PBE+D3(BJ) run on MoSSe, sheet, two layers, turned 180°, Se over S finished: unit-cell parameter a = 3.214 angstrom, ⟨dNN⟩ = 2.446 angstrom, thickness between the outermost atoms = 10.04 angstrom, center-to-center interlayer distance = 6.793 angstrom
PBE run on CrMoN2 (space group P-3m1) (remark: doubtful) finished: unit-cell parameter a = 2.797 angstrom, c = 5.397 angstrom, density = 7.988 g/cm^3, ⟨dNN⟩ = 2.075 angstrom, average distance from Cr to its 6 nearest neighbors = 2.043 angstrom